Computed values

We ran r2SCAN+rVV10 on a supported Cu_6 cluster on bare m-ZrO2(-111) (most stable configuration found, no reaction with the surface) (remark: this method missed its lab check) and found that its binding energy per atom relative to isolated adatoms (positive = bound) is 1.28 eV, its dissociation energy for loss of one atom as an isolated adatom is 1.84 eV, its formation energy per atom relative to the bulk metal is 1.22 eV, its Eb = (E_slab + n E_atom − E_cluster/slab)/n is 2.91 eV, its energy to split into supported clusters of 4 and 2 atoms is 1.56 eV and its energy to split into supported clusters of 3 and 3 atoms is 2.55 eV.

We ran HSE06+D3(BJ)//r2SCAN+rVV10 on a 2-atom Ir cluster on a free monolayer of MoS2, with one top S in 16 missing (lowest form found, unreacted with the surface) (remark: the same calculation in r2SCAN+rVV10 missed its lab check; each separated part has a vacancy of its own) and found that its binding energy per atom relative to isolated adatoms (positive = bound) is -0.62 eV and its dissociation energy for loss of one atom as an isolated adatom is -1.23 eV.